Calculated properties

non-crystalline InGaZnO4, Ga atom (bonded to 4 O; 3.08 Å from the defect) at interstitial H (charge +1; as a hydroxyl; nearest metals Ga at 2.4 Å, Zn at 2.4 Å, Zn at 2.5 Å, Zn at 2.8 Å and Ga at 2.9 Å)
functional: r²SCAN
remark: such values missed their lab check; a learned potential made the glass
nuclear quadrupole coupling constant C_Q of ⁷¹Ga: 17.1 MHz
electric-field-gradient (EFG) asymmetry η: 0.19